With PET-OMat-S (machine-learned potential), we obtain for Ta₂WMoAs₄ [Amm2] a bulk modulus B_0 of 178 GPa.
Calculations on CoIr2Si6 [P-3m1] with GGA-PBEsol yield a bulk modulus B_0 of 190 GPa.
Calculations on SrMgPtGe₂ [I4̄m2] with BEEF-vdW yield a bulk modulus B_0 of 64 GPa.
Calculations on InGa₂AlSb₄ [C2/m] with MACE-MPA-0 (machine-learned potential) yield a bulk modulus B_0 of 47 GPa.
Calculations on CsVOBr₂Cl₂ [C2] with GGA-PBEsol yield a bulk modulus B_0 of 8 GPa.
Calculations on RbNiAsF₆ [P3] with CHGNet 0.3.0 (machine-learned potential) (remark: doubtful) yield a bulk modulus B_0 of 25 GPa.
With GGA-PBEsol, we obtain for Rb2NaTcO4 [I-4] a bulk modulus B_0 of 36 GPa.
With GGA-PBEsol, we obtain for Zr₅Cr [Cmmm] (remark: doubtful: it relaxed to a cell whose proportions differ from the given one's by over 8%) a bulk modulus B_0 of 105 GPa.